Simulation summary

Ta₂CrRu [Fm-3m, #225] (using the Ta₂WRu cell parameters) was studied in DFT-r2SCAN, where its DOS within ~0.2 eV of EF equals 0.242 states/eV per atom, its mean Fermi speed equals 4.285 10⁵ m/s and its largest single-site spin moment (m_max) equals 0.000 μB.